Simulation summary

Crystal & Space group & Theory & Density ρ [g/cm^3] & Average nearest-neighbor distance ⟨dNN⟩ [Å] & a-axis lattice constant [Å] & Unit-cell parameter b [Å] & c-axis lattice parameter [Å] & Mean interatomic distance between strontium and its 8 nearest neighbouring atoms [Å] \\
\hline
ordered Ba₀.₇₅Sr₀.₂₅O₂ & #69 & HSE & 4.972 & 1.879 & 8.813 & 9.220 & 10.32 & 2.625 \\